Calculated properties

r2SCAN predicts that the Σ67 (776)[1-10] symmetric tilt grain boundary in bcc W has a closest W-W approach of 2.43 Å.